Calculations on gaseous NbFCl4 (name: tetrachlorofluoroniobium) with ωB97X-D3(BJ) yield a largest angle subtended at Nb by Cl and F of 180 deg. Calculations on gaseous NbFCl4⁺ (doublet, cation of: tetrachlorofluoroniobium) with ωB97X-D3(BJ) yield a largest angle subtended at Nb by Cl and F of 149 deg.